Simulation summary

When Sc2Rh3Zn in P-3m1 is calculated with r2SCAN, the electron-phonon resistivity at 300 K is 6.2 μΩ·cm.
We ran r2SCAN on LiZnGe in P-6m2, no. 187 and found that its electron-phonon resistivity at 300 K is 18.5 μΩ·cm.
When K4H in P-3m1 is calculated with r2SCAN, the electron-phonon resistivity at 300 K is 11.2 μΩ·cm.
When LuPd2Au in I-4m2, no. 119 is calculated with r2SCAN, the electron-phonon resistivity at 300 K is 7.1 μΩ·cm.
We ran r2SCAN on RbK7ZnSn in P3m1, no. 156 and found that its electron-phonon resistivity at 300 K is 7.0 μΩ·cm.
We ran PBEsol on KPt2 in Fd-3m, no. 227 and found that its electron-phonon resistivity at 300 K is 12.9 μΩ·cm.
When antiperovskite Lu3InN in Pm-3m, no. 221 is calculated with PBEsol, the electron-phonon resistivity at 300 K is 21.1 μΩ·cm.
When Ti3CdN in Pm-3m is calculated with r2SCAN, the electron-phonon resistivity at 300 K is 55.3 μΩ·cm.